First-principles data

Q: What does r²SCAN molecular dynamics give for the recoil ejection of Cl from the surface of aminated monoclinic HfO2(001), with 3.8 bridging NH2 and 3.8 bridging OH per nm², then modified (added HCl: 5.7 per nm²) (kick along the outward normal to the Cl atom, which has no covalent bonds to the surface and lies 0.08 Å below the highest atom, 1.06 nm² cell at 0 K, one trajectory after a recoil of 1.248 eV) (remark: may be off, as the trajectory didn't conserve energy well)?
A: The gain in potential energy (at 221.8 fs) is 0.79 eV.

Task: estimate the r²SCAN molecular dynamics result for one impact of a neutral 25 eV Xe atom on fluorine-terminated silicon (100) in the 2×1 reconstruction (one F at each end of every dimer) (straight down the normal, aimed 1.31 Å off the Si atom sitting 2.5 Å below the top and 0.63 Å off the Si atom sitting 3.9 Å below the top, slab at 0 K, depth measured downward from the host's highest atom, negative above) (remark: one trajectory, not a mean).
Answer: gain in potential energy (at 1.3 fs) -0.02 eV, gain in potential energy (at 11.6 fs) 0.05 eV, gain in potential energy (at 22.3 fs) 0.45 eV, gain in potential energy (at 33.2 fs) 1.41 eV, gain in potential energy (at 44.5 fs) 1.71 eV and gain in potential energy (at 55.9 fs) 1.36 eV